Calculated properties

| compound | space group | system | theory | remark | result | experimental value |
|---|---|---|---|---|---|---|
| orthorhombic lanthanum orthoniobate (LaNbO4) | Cmmm | 1.5 GPa | PBEsol | - | a-axis lattice constant 7.196 Å; cell length b 7.343 Å; unit-cell edge length c 3.267 Å; density ρ 5.692 g/cm^3; ⟨dNN⟩ 2.040 Å; mean distance between the lanthanum site and the 6 closest atoms 2.362 Å | LaNbO4 (monoclinic, C2/c) at ambient pressure: density = 5.906 g/cm³ (powder, X-ray density, XRD unit cell) |
| monoclinic WMoS4 | Pm | ε_biax = +2.25% in the (001) plane, all other strains zero | PBE+D3(BJ) | without LO-TO splitting | ω_max(Γ) 440 1/cm | - |
| monoclinic RbGeBrI2 | Cm | - | PBEsol | - | electron effective mass m* 0.26 m_e | - |
| rhombohedral Mg2CdZnSe4 | R-3m | - | RPBE | - | polycrystalline shear modulus in the Voigt-Reuss-Hill approximation 34.84 GPa; Hill Young's modulus EH 87.60 GPa; c11 107.4 GPa; c12 37.02 GPa; c13 35.99 GPa | - |
| tetragonal Zr4CSb4 | I4/mmm | - | LDA | - | electronic DOS in a window of about ±0.2 eV centered on the Fermi energy 0.813 states/eV per atom | - |
| Cs2AgGaCl6 | P4/mmm | - | PBE | - | calculated energy gap 0.00 eV | - |
| monoclinic Y2GeSiO7 | Cm | - | MACE-MPA-0 (machine-learned potential) | - | lowest zone-centre optic mode frequency (negative when imaginary) 98.34 1/cm | - |
| tetragonal Li2BaSrBr6 | P4/mmm | - | PBE0@PBE | - | calculated energy gap 5.18 eV | - |
| tetragonal BaCaTi2O6 | P4/mmm | biaxially strained by +0.75% in the (001) plane | PBEsol | - | electron effective mass m* 0.55 m_e | - |
| tetragonal GeBiInSe4 | I-4m2 | - | PET-OMat-S (machine-learned potential) | - | volume 26.7 Å3/atom | - |
| ringwoodite (dimagnesium silicate) | - | +1% uniaxial deformation along [001] | PBEsol | - | E_strained − E_unstrained 0.713 meV per atom; uniaxial tensile stress (negative in compression) 2.630 GPa | - |
| rhombohedral Zn2ScAl3O8 | R-3m | - | MACE-MPA-0 (machine-learned potential) | - | polycrystalline shear modulus in the Voigt-Reuss-Hill approximation 86.16 GPa; Hill Young's modulus EH 222.9 GPa; c11 300.6 GPa; c12 114.3 GPa; c13 105.9 GPa; c33 370.0 GPa | - |